Task: estimate the AM05 result for neutral Cu_i in Ba2SrB2O6 [C2/m] (33-atom cell, from the pure elements) (remark: doubtful: it includes the strain energy of another functional's geometry).
Answer: formation energy 4.7 eV

Task: estimate the DFT-LDA result for As_Te in Cs2Mn3Te4 [Ibam] (1 in 16) (remark: not the ground state; doubtful: it includes the strain energy of another functional's geometry).
Answer: substitution energy 0.9 eV

Task: estimate the SevenNet-0 (machine-learned potential) result for Re substituting for Nb in ilmenite-type LiNbO3 [R-3] (1 in 8).
Answer: substitution energy 3.9 eV

Task: estimate the DFT-LDA result for neutral V_Zn in ZrRhZnIn [F-43m] (32-atom cell).
Answer: density of states within about 0.4 eV of the Fermi level 0.506 states/eV per atom

Task: estimate the optB88-vdW result for Hf_La in La4AgGa [P4/mcc] (1 in 16).
Answer: substitution energy 0.9 eV

Q: What does mTASK give for Rh3Cu3S8 [R-3m]?
A: The density of states within about 0.4 eV of the Fermi level is 0.599 states/eV per atom.

Task: estimate the GAM result for Sr3CoC3N3 (0001) [P63/m] (8.0 Å film).
Answer: work function 2.1 eV

Q: What does HSE give for ordered Hf0.5Ti2.5N2O3 [Cm]?
A: The calculated widest gap near the Fermi level is 2.882 eV and the calculated gap between filled and empty levels is 2.882 eV.

Q: What does PET-OMAD-S (machine-learned potential) give for Ta4Nb3 [R-3m]?
A: The formation energy is 0.0 eV per atom.

Task: estimate the r2SCAN+rVV10 result for P_O in ferric oxide [R-3c] (1 in 24) (remark: doubtful: the cells may be in different spin or electronic states, so their differences needn't come from the stated change).
Answer: net spin moment of the cell 69 μB

Task: estimate the optB88-vdW result for Ti_Zr (next to 3 Ir and 4 P) in Zr2IrP [P-1] (1 in 16) (remark: doubtful: it includes the strain energy of another functional's geometry).
Answer: substitution energy 0.6 eV

Task: estimate the r²SCAN result for the (010) surface of LiC2HO2 [P-1] (4.7 Å film).
Answer: electron affinity 3.1 eV